DFT results

Ca4Rh3H12 (Im-3m), (100) surface, ending in half a plane of Ca4H2 over H | r2SCAN | surface energy: 1.1 J m⁻²
Ca4AsPO (I4mm, no. 107), S(P) | r2SCAN with HSE06 band edges | (+/0) donor level above the valence band: 2.02 eV | (+/0) donor level below the conduction band: 0.01 eV
In8IrO8 (Fm-3m), (331) surface, ending in O over half a plane of In, O, 2 O, half a plane of In and Ir | r2SCAN | azimuthally averaged tensile surface stress: 0.8 N/m
GdBi2O4Cl (P4/mmm, no. 123), (001) face, outermost layer half a layer of Cl, subsurface Bi, from the bulk band edges | r2SCAN | IP: 7.0 eV
Sc3AlO (Pm-3m), (110) surface, ending in half a plane of Sc over ScAlO | r2SCAN | azimuthally averaged tensile surface stress: 1.5 N/m
Ti5S8 (C2/m, no. 12), (20-1) face, outermost layer half a layer of Ti, subsurface 4 S | r2SCAN | azimuthally averaged tensile surface stress: -0.5 N/m
antifluorite dimagnesium carbide, (111) face, outermost layer Mg, subsurface C, from the bulk band edges | HSE06 | CBM depth below vacuum: 1.8 eV
hexagonal germanium dioxide, B(Ge) | HSE06 (remark: shallow levels aren't counted) | most negative stable charge state: -1 e
Al2(B3O7)(OH) (Pnma), (100) surface, ending in H (out of O3H) over O, 2 Al, 2 O, 3 O (out of O3H) and 2 O, from the bulk band edges | r2SCAN | CBM depth below vacuum: 1.1 eV
fergusonite LuNbO4 (C2/c), Nb on Lu's site | r2SCAN with HSE06 band edges | FWHM at 300 K of the luminescence from hole capture by a centre of charge +1: 0.61 eV
strontium fluorovanadate (P63/m, no. 176), (0001) face, outermost layer half a layer of Sr, subsurface 3 O | r2SCAN | surface energy: 0.6 J m⁻²
Y2VO5 (C2/c, no. 15), migration of the Y vacancy, ion charge: 3, path: the easiest | r2SCAN+U on a learned potential's paths | migration energy barrier: 1.63 eV